triclinic BaAgF$_5$ (100) [P$\bar{1}$], 8.3 Å thick; r²SCAN; valence band maximum below the vacuum level: 7.00 eV
trigonal Ba$_3$MnSb$_2$O$_6$ [P$\bar{3}$m1]; r²SCAN; magnetic moment per atom: 0.37 μB per atom
orthorhombic In$_8$P$_7$As [Pmmm], neutral As-on-In antisite defect ($\mathrm{As_{In}}$) (site 3 of 4), simulation box of 32 atoms; r2SCAN+D3(BJ); density of states within about 0.4 eV of the Fermi energy: 0.402 states/eV per atom
trigonal CaIn$_2$Ge$_2$ [P$\bar{3}$m1]; r²SCAN (remark: doubtful: the k-mesh, or the interpolation on it, may be too coarse); density of states within about 0.4 eV of the Fermi energy: 0.115 states/eV per atom
rhombohedral RhNiCu$_2$ [R$\bar{3}$m], neutral missing Rh atom ($\mathrm{V_{Rh}}$), simulation box of 36 atoms; GGA-PBEsol; density of states within about 0.4 eV of the Fermi energy: 1.166 states/eV per atom; electron spin polarization in an energy window around E$_F$: -16.99 %; highest spin magnetic moment among all atomic sites: 0.349 μ_B
tetragonal SrScAs (100) [P4/nmm], 14.9 Å thick; GGA-PBEsol; work function φ: 3.18 eV
tetragonal zircon BiVO4 [I41/amd], Ca substituting for Bi, 1 in 6; PET-MAD-S 1.6 (machine-learned potential); substitutional energy: -3.62 eV
tetragonal SrMoNiP$_2$ [I$\bar{4}$m2], neutral missing Sr atom ($\mathrm{V_{Sr}}$), simulation box of 25 atoms; r²SCAN; density of states within about 0.4 eV of the Fermi energy: 0.500 states/eV per atom
rhombohedral Fe$_3$Ga$_2$ [R$\bar{3}$m]; PBEsol+SOC; magnetic moment per atom: 1.14 μB per atom
CaFe2BiO6 [R3], Mn substituting for Fe (site 2 of 2), 12.5% Mn; r2SCAN+rVV10; density of states within about 0.4 eV of the Fermi energy: 0.140 states/eV per atom; electron spin polarization in an energy window around E$_F$: 44.01 %; M$_{tot}$ per cell: 35 μ_B; highest spin magnetic moment among all atomic sites: 3.753 μ_B
orthorhombic FeCo$_4$Pt$_6$Cu [Pmm2]; r²SCAN (remark: doubtful: the k-mesh, or the interpolation on it, may be too coarse); lattice constant a: 2.709 Å
trigonal Mg$_2$ZnSb$_2$ [P3m1], Cd dopant on a Zn site ($\mathrm{Cd_{Zn}}$), 1/9 substitution; PBEsol+D3(BJ); theoretical HOMO-LUMO energy gap ΔE$_{HL}$: 0.000 eV
trigonal Ta$_4$NbCN$_4$ [P3m1], neutral Ta-on-Nb antisite defect ($\mathrm{Ta_{Nb}}$), 40 atoms per supercell, pure elements as reference; AM05 (remark: doubtful: it includes the strain energy of another functional's geometry); formation energy E$_f$: -0.04 eV
monoclinic InAl$_4$As$_3$Sb$_2$ [Cm]; HSE; formation energy per atom: -0.43 eV atom⁻¹
triclinic NaPSe$_3$ [P$\bar{1}$]; PET-OMat-S+D3(BJ) (machine-learned potential); formation energy per atom: -0.43 eV atom⁻¹
SrPtH4 [Immm], Ag substituting for Pt, 1 in 6; r²SCAN; substitutional energy: 3.52 eV